{"compound": "YCoAg", "space_group": "Cmcm", "method": "r²SCAN + spin-orbit coupling", "magnetic anisotropy constant [MJ/m³]": 0.073, "magnetic anisotropy energy [meV per magnetic atom]": 0.027}